First-principles data

1. boron carbide (B<sub>13</sub>C<sub>2</sub>): r2SCAN phonon-limited resistivity at 300 K along the best direction in r2SCAN 29.70 μΩ cm
2. AlZr<sub>3</sub>O (space group Cmcm): r2SCAN phonon-limited resistivity at 300 K along the best direction in r2SCAN 19.80 μΩ cm
3. ZnTi<sub>2</sub>N MAX phase: r2SCAN phonon-limited resistivity at 300 K along the best direction in r2SCAN 28.47 μΩ cm
4. CuSbAs<sub>2</sub> (space group Pmn2<sub>1</sub>): r2SCAN phonon-limited resistivity at 300 K along the best direction in r2SCAN 24.87 μΩ cm, ratio of the highest to the lowest resistivity by direction in r2SCAN 2.84, phonon-limited resistivity at 77 K by Ziman's formula in r2SCAN 6.74 μΩ cm, rise of the phonon-limited resistivity with temperature at 300 K in r2SCAN 0.356 % per K, Drude lifetime of the electrons at 300 K in r2SCAN 56.1 fs, plasma energy in r2SCAN 1.52 eV
5. DyPd8P2 (space group C2/m): r2SCAN phonon-limited resistivity at 300 K along the best direction in r2SCAN 24.80 μΩ cm
6. Zr6CuBi2 (space group P-62m): r2SCAN phonon-limited resistivity at 300 K along the best direction in r2SCAN 28.19 μΩ cm, ratio of the highest to the lowest resistivity by direction in r2SCAN 4.95, phonon-limited resistivity at 77 K by Ziman's formula in r2SCAN 10.10 μΩ cm, rise of the phonon-limited resistivity with temperature at 300 K 0.357 % per K, Drude lifetime of the electrons at 300 K in r2SCAN 10.5 fs, plasma energy in r2SCAN 2.78 eV
7. Tb2PtGa4Si2 (space group I4/mmm, no. 139): r2SCAN phonon-limited resistivity at 300 K along the best direction in r2SCAN 26.00 μΩ cm
8. L10 PdZn (space group P4/mmm): r2SCAN phonon-limited resistivity at 300 K along the best direction in r2SCAN 2.70 μΩ cm, ratio of the highest to the lowest resistivity by direction in r2SCAN 1.85, phonon-limited resistivity at 77 K by Ziman's formula in r2SCAN 0.71 μΩ cm, rise of the phonon-limited resistivity with temperature at 300 K in r2SCAN 0.352 % per K, Drude lifetime of the electrons at 300 K in r2SCAN 22.8 fs, plasma energy in r2SCAN 7.43 eV
9. Hf<sub>5</sub>B<sub>6</sub> (space group Cmmm): r2SCAN phonon-limited resistivity at 300 K along the best direction in r2SCAN 10.92 μΩ cm
10. ZnAgZr (space group P6<sub>3</sub>/mmc): r2SCAN phonon-limited resistivity at 300 K along the best direction in r2SCAN 14.61 μΩ cm
11. ZnAgBa (space group P-6m2): r2SCAN phonon-limited resistivity at 300 K along the best direction in r2SCAN 21.34 μΩ cm
12. Ga<sub>3</sub>Pt<sub>4</sub>La<sub>2</sub> (space group Cmce): r2SCAN phonon-limited resistivity at 300 K along the best direction in r2SCAN 121.22 μΩ cm, ratio of the highest to the lowest resistivity by direction in r2SCAN 1.55, phonon-limited resistivity at 77 K by Ziman's formula in r2SCAN 31.92 μΩ cm, rise of the phonon-limited resistivity with temperature at 300 K in r2SCAN 0.340 % per K, Drude lifetime of the electrons at 300 K in r2SCAN 4.1 fs, plasma energy in r2SCAN 2.90 eV
13. C15 LaNi2 (space group Fd-3m): r2SCAN phonon-limited resistivity at 300 K along the best direction in r2SCAN 32.31 μΩ cm
14. Y3ZrN4 (space group Cmmm): r2SCAN phonon-limited resistivity at 300 K along the best direction in r2SCAN 16.22 μΩ cm, ratio of the highest to the lowest resistivity by direction in r2SCAN 1.03, phonon-limited resistivity at 77 K by Ziman's formula in r2SCAN 0.97 μΩ cm, rise of the phonon-limited resistivity with temperature at 300 K in r2SCAN 0.468 % per K, Drude lifetime of the electrons at 300 K in r2SCAN 12.9 fs, plasma energy in r2SCAN 4.80 eV
15. Rh4ZnSi2 (space group I4/mmm): r2SCAN phonon-limited resistivity at 300 K along the best direction in r2SCAN 11.32 μΩ cm, ratio of the highest to the lowest resistivity by direction in r2SCAN 2.84, phonon-limited resistivity at 77 K by Ziman's formula in r2SCAN 2.08 μΩ cm, rise of the phonon-limited resistivity with temperature at 300 K in r2SCAN 0.371 % per K, Drude lifetime of the electrons at 300 K 16.1 fs, plasma energy in r2SCAN 4.59 eV
16. AlNi<sub>5</sub>Sc<sub>12</sub> (space group Immm): r2SCAN phonon-limited resistivity at 300 K along the best direction in r2SCAN 128.91 μΩ cm